Calculated properties

ordered Nb0.25Ta0.75 in No. 10
functional: PBEsol
mean Ta-site bond distance (CN = 8): 2.842 Å

W7Ta in No. 12
functional: PBE
mean Ta-site bond distance (CN = 8): 2.776 Å